Computed values

orthorhombic Cd2HgTe3 [#44], (010) surface, 6.9 Å film; r2SCAN+D3(BJ)-ATM; surface formation energy: 0.37 J/m^2
monoclinic Nb2S [#12], (100) surface, 6.8 Å film; HSE06 (remark: doubtful: it includes the strain energy of another functional's geometry); surface formation energy: 1.11 J/m^2
monoclinic BiSe4Tl5 [#12], (010) surface, 8.6 Å film; optB88-vdW (remark: doubtful: it includes the strain energy of another functional's geometry); surface formation energy: 0.40 J/m^2
monoclinic Cu2Pd2Sn [#12], (010) surface, 8.0 Å film; MACE-MPA-0 (machine-learned potential); surface formation energy: 1.10 J/m^2